First-principles data

aqueous silicon oxynitride etch step in which water breaks the Si-N bond of the model cluster Si(NHSiH3)(OSiH3)(OH)-NHSiH3 with the help of H3PO4, extra explicit waters: 3, etchant: 1 M, mechanism: associative by r2SCAN-D4/SMD//B3LYP-D4 (remark: this method missed its lab check) → ΔG_RC relative to isolated reactants (T = 25 °C) 21.4 kJ/mol, relative Gibbs energy of TS1 (Si-O formation, 25 °C, separated reactants taken as zero) 47.9 kJ/mol, Gibbs free energy at 25 °C of adduct intermediate Int1 referenced to the infinitely separated reactants 30.9 kJ/mol, Gibbs free energy change from the separated reactants to the second intermediate, an adduct, at 25 °C 22.2 kJ/mol, TS3 free energy vs. free reactants (Si-N bond rupture, 25 °C) 31.1 kJ/mol, Gibbs energy ΔG of the post-reactive complex relative to the reactants at infinite separation (25 °C) -36.2 kJ/mol
aqueous Ge-Ge hydrolysis in SiGe modeled as the GeH(SiH3)2-GeH3 cluster, 3 additional explicit water molecules, pure water, direct pathway without an adduct by ωB97M-V/SMD//B3LYP-D4 (remark: this method missed its lab check) → ΔG_RC relative to isolated reactants (T = 25 °C) 19.9 kJ/mol, G(TS1) − G(separated reactants) for Ge-O formation and Ge-Ge cleavage at 25 °C 187.6 kJ/mol, Gibbs free energy of the intermediate (bond cleaved, new group on the central atom) relative to the separated reactants at 25 °C 171.7 kJ/mol, Gibbs energy ΔG of the post-reactive complex relative to the reactants at infinite separation (25 °C) 48.4 kJ/mol
HF2⁻-induced splitting of the Si–N bond of the water-solvated silicon nitride cluster Si(NHSiH3)F2-NHSiH3, extra explicit waters: 3, etchant: 1 M, mechanism: associative by PBE0-D3(BJ)/SMD//B3LYP-D4 (remark: this method missed its lab check) → ΔG_RC relative to isolated reactants (T = 25 °C) 24.9 kJ/mol, relative Gibbs energy of TS1 (Si-F formation, 25 °C, separated reactants taken as zero) 34.5 kJ/mol, Gibbs free energy at 25 °C of adduct intermediate Int1 referenced to the infinitely separated reactants 1.8 kJ/mol, ΔG‡ of TS2 (2 H transfers) measured from the separated reactants at 25 °C 16.8 kJ/mol, Gibbs free energy change from the separated reactants to the second intermediate, an adduct, at 25 °C 10.0 kJ/mol, free energy of the Si–F bond-forming transition state TS3 relative to the isolated reactants at 25 °C 30.2 kJ/mol
the aqueous cleavage of the B-N bond of B(OH)2-NHBH2 (a cluster model of boron nitride) by F⁻, 3 further explicit waters, etchant at 1 mol/L, associative path by ωB97M-V/C-PCM//B3LYP-D4 (remark: this method missed its lab check) → ΔG_RC relative to isolated reactants (T = 25 °C) 15.4 kJ/mol, relative Gibbs energy of TS1 (B-F formation, 25 °C, separated reactants taken as zero) 52.4 kJ/mol, free energy of the adduct intermediate relative to the isolated reactants at 25 °C 20.4 kJ/mol, ΔG(TS2, B–N cleavage + H transfer) vs. separated reactants at 25 °C 111.9 kJ/mol, Gibbs energy ΔG of the post-reactive complex relative to the reactants at infinite separation (25 °C) -13.1 kJ/mol
the aqueous cleavage of the Si-F bond of Si(OH)F2-F by water (helped by HF), 3 further explicit waters, etchant at 1 mol/L, associative path by PBE0-D3(BJ)/SMD//B3LYP-D4 (remark: this method missed its lab check) → ΔG_RC relative to isolated reactants (T = 25 °C) 22.5 kJ/mol, Gibbs free energy at 25 °C of adduct intermediate Int1 referenced to the infinitely separated reactants 13.5 kJ/mol, Gibbs free energy change from the separated reactants to the second intermediate, an adduct, at 25 °C 11.8 kJ/mol, ΔG‡(TS3) relative to separated reactants (Si–F scission + 3 H transfers, 25 °C) 43.2 kJ/mol, Gibbs energy ΔG of the post-reactive complex relative to the reactants at infinite separation (25 °C) 15.1 kJ/mol
aqueous cleavage of the Ge-S bond of Ge(OH)3-SGeH3 (a cluster model of sulfur-passivated germanium) by H3PO4, extra explicit waters: 3, etchant: 1 M, mechanism: associative by PBE0-D3(BJ)/SMD//B3LYP-D4 (remark: this method missed its lab check) → ΔG_RC relative to isolated reactants (T = 25 °C) 17.9 kJ/mol, relative Gibbs energy of TS1 (Ge-O bond forming and H transfer, 25 °C, separated reactants taken as zero) 60.7 kJ/mol, free energy of the adduct intermediate relative to the isolated reactants at 25 °C 26.2 kJ/mol, ΔG(TS2, Ge–S cleavage + H transfer) vs. separated reactants at 25 °C 73.9 kJ/mol, Gibbs energy ΔG of the post-reactive complex relative to the reactants at infinite separation (25 °C) 34.7 kJ/mol
aqueous cleavage of the B-O bond of B(OH)2-OSi(OH)3 (a cluster model of borosilicate glass) by water (helped by ethylenediamine), extra explicit waters: 3, etchant: 1 M, mechanism: associative by ωB97M-V/C-PCM//B3LYP-D4 (remark: this method missed its lab check) → ΔG_RC relative to isolated reactants (T = 25 °C) 2.0 kJ/mol, relative Gibbs energy of TS1 (B-O formation, 25 °C, separated reactants taken as zero) 36.3 kJ/mol, Gibbs free energy at 25 °C of adduct intermediate Int1 referenced to the infinitely separated reactants 36.8 kJ/mol, Gibbs free energy change from the separated reactants to the second intermediate, an adduct, at 25 °C -17.8 kJ/mol, TS3 free energy vs. free reactants (B-O bond rupture, 25 °C) 32.2 kJ/mol, Gibbs energy ΔG of the post-reactive complex relative to the reactants at infinite separation (25 °C) -2.3 kJ/mol
oxidation of the Ge-Si bond in the SiGe cluster model GeHF2-SiH3 by aqueous peracetic acid, reactants plus 3 explicit H2O, etchant conc. 1 M, multistep oxidative route by r2SCAN-D4/SMD//B3LYP-D4 (remark: this method missed its lab check) → ΔG_RC relative to isolated reactants (T = 25 °C) 19.5 kJ/mol, Gibbs free energy of the intermediate (bond intact) relative to the separated reactants at 25 °C 57.7 kJ/mol, Gibbs energy of the second transition state relative to the separated reactants (2 Ge-O bonds form, Ge-Si breaks, O-O breaks and 2 H transfers, 25 °C) 59.2 kJ/mol, Gibbs energy ΔG of the post-reactive complex relative to the reactants at infinite separation (25 °C) -434.2 kJ/mol